Computed values

- BeSi2Sb2 (space group P1): r2SCAN+rVV10 formation energy 0.07 eV per atom